We ran r²SCAN on Cu_Si in 4H-SiC [P63mc] (at the 2b Wyckoff position with 4 C nearest neighbours, average distance 1.89 Å) (remark: the spin is unsure) and found that its local magnetic moment on the Cu atom in charge state -2, within its PAW sphere is 0.36 μB.